Calculated properties

(001) Cu2O surface (I4/mmm, no. 139), slab: large / DFT (r2SCAN) / r²SCAN adsorption energy of H 0.55 eV / r2SCAN adsorption energy of H relative to that of O -1.56 eV
Ti3H (R-3m, no. 166) / DFT (r2SCAN) / density ρ 4.40 g/cm³ / energy above the lowest-energy combination of other phases 51 meV per atom / cohesion energy 4.26 eV atom⁻¹ / electronic DOS g(EF) 0.66 per eV per atom
Ga3Mo2S7 (P-6) / HSE06 with spin-orbit coupling / HSE06+SOC band gap indirectness (E_dir − Eg) 0.24 eV
Ba2Sr2Ni7GaV8O32 (P1, no. 1) / r2SCAN+U / ΔEf -2.31 eV atom⁻¹